Calculations on a pair made of a Ga monovacancy and Ga-site Si in GaN (charge 0, spin 1, about C1 symmetry, nucleus: Si with 4 N at 1.70 to 1.80 Å, part of the defect, 5.15 Å from the atom with the most spin) with DD-PBE0 on HSE06 geometries (remark: the ground state is unsure) yield a net spin on the atom (in its Voronoi cell) of 0.000 electrons. With r²SCAN+rVV10//rev-vdW-DF2, we obtain for the reaction MoH2Cp2* + O* → MoH2(Cp)* + cyclo[CH(O)CHCHCHCH]* on Mo(321) (remark: the same calculation in rev-vdW-DF2 missed its lab check; only an estimate, as no saddle converged) an activation barrier from the separately adsorbed reactants of 2.56 eV.